DFT results

At the ωB97X-D3(BJ) level, an intermediate in the gas-phase ligand-exchange reaction Al(C2H5)F2 + Zn(C2H5)2 → Al(C2H5)2F + Zn(C2H5)F (singlet, with both the old and the new bonds) shows a r_Zn–F (bond formed during the reaction) of 2.13 angstrom and a Zn-F Mayer bond order (bond formed by the reaction) of 0.23.